BEEF-vdW run on Mn₂FeIn in P4/mmm, #123 (remark: doubtful: it relaxed to a cell whose proportions differ from the given one's by over 8%) finished: volume = 15 Å³/atom
SCAN run on PNO in I2₁2₁2₁, #24, -3% biaxial strain in the (010) plane, other dimensions held finished: calculated band gap = 5.5 eV
LDA run on PoCl in C2/m, #12 (remark: doubtful: it relaxed to a cell whose proportions differ from the given one's by over 8%) finished: bulk modulus = 25 GPa
HISS run on ordered TiMoGe₀.₅Si₀.₅ in P4mm, #99 finished: calculated band gap = 0.0 eV
DD-RSH-CAM run on ordered Ga₀.₅Al₀.₅BN₂ in Pm, #6 finished: calculated smallest direct gap = 6.131 eV
HSE06 run on CaGe2Te3 in Immm finished: calculated smallest direct gap = 1.146 eV
PBEsol run on Ta₂Ru₆Al₃Zn in I4mm, #107 finished: bulk modulus = 235 GPa
r²SCAN run on chalcopyrite CdSnAs2 in I-42d finished: energy of formation = -0.2 eV/atom; vs observed: formation enthalpy = -60.7 kJ/mol